Calculated properties

| formula | system | functional | remark | core-level Ti 2p3/2 binding-energy shift (relative to the substrate's own line) [eV] |
|---|---|---|---|---|
| bare TiN(100) | surface Ti atom (bonded to 5 N, and to Cl of the adsorbate; 0.1 Å below the adsorbate-free surface's top heavy atom; one of 4 alike) beside intact adsorbed HfCl4, coverage 0.86 per nm² | RPBE ΔSCF on r²SCAN+rVV10 geometries | its lab check passed, but had no case like this | 0.02 |
| clean C54-TiSi2(001) | surface Ti atom (bonded to 8 Si, and to N of the adsorbate; level with the adsorbate-free surface's top heavy atom) beside intact adsorbed pyrrole, adsorption density 0.64 nm⁻² | RPBE ΔSCF on r²SCAN+rVV10 geometries | its lab check passed, but had no case like this; the thin slab distorts; the surface is metastable, as it has a lower form | 0.51 |